Computed values

r2SCAN+rVV10 predicts that Rb$_2$NiC$_2$ [P$\bar{3}$m1] has a formation energy of 0.10 eV per atom.
r2SCAN predicts that KLaHg2O4 [C2/m] has a net magnetic moment of 0.00 μB per atom.
When LaCoO3 (R-3c) is measured, the density is 7.28 g/cm³ (298 K, from lattice constants). r2SCAN+U predicts that LaCoO3 [P-1] has a density of 7.13 g/cm³.
r2SCAN gives Y$_3$FeNi$_2$Al$_3$ [P$\bar{6}$2m] a formation energy of -0.45 eV per atom.
PBE against the same mixture gives Li5MnN4 [Pmmn] (compare: mixture) an energy in PBE above the mixture of its competing phases of -36 meV per atom.
r2SCAN+rVV10 gives Eu$_2$MgH$_2$O$_2$ [I4/mmm] a largest atomic moment of 6.64 μB, a magnetisation of 1.70 T and a lead of parallel spins over the best other order of 8 meV per magnetic atom.
r2SCAN predicts that LiNi$_2$O$_4$ [Imma] has a net magnetic moment of 0.14 μB per atom.
r2SCAN+rVV10 gives Zn$_3$Al$_2$Sb$_2$Te$_3$ [Imm2] a net magnetic moment of 0.00 μB per atom.
HSE06 predicts that ordered YBr$_{0.5}$Cl$_{2.5}$ [Pm] has a theoretical least direct gap of 4.99 eV.
r2SCAN gives beta-TiCl3 [P63/mcm] (bands: r2scan) a width W of the frontier d bands of 3.79 eV, a strongest hopping in the frontier d bands of 0.681 eV and a spread of the frontier d orbitals' levels of 1.74 eV.
r2SCAN gives CoO(OH) [Pmn21] (no spin) a bulk modulus of 229 GPa.
r2SCAN+U predicts that LiVF$_3$ [R$\bar{3}$] has a largest atomic moment of 2.24 μB, a magnetisation of 0.00 T and a lead of parallel spins over the best other order of -89 meV per magnetic atom.
the Bethe-Salpeter equation (on r2SCAN's bands) gives LiAlO$_2$ [P6$_3$mc] a binding energy of the lowest singlet exciton by the Bethe-Salpeter equation of 0.754 eV, a height of the first bright exciton above the lowest singlet of 0.000 meV, a total oscillator strength of the first bright exciton of 10.48 per nm³, a best-polarised oscillator strength of the first bright exciton of 15.7 per nm³ and a height of the lowest singlet exciton above the lowest triplet of 180.2 meV.
PBE predicts that ScTe [Cmcm] has a net magnetic moment of 0.00 μB per atom.
r2SCAN gives LiPdBe [P4mm] a bulk modulus of 48 GPa.
r2SCAN gives TiTa$_2$Be$_2$ [P4/mbm] a largest atomic moment of 0.82 μB, a magnetisation of 0.00 T, a size of the spin polarisation at Fermi level of 0.0 % and a lead of parallel spins over the best other order of -45 meV per magnetic atom.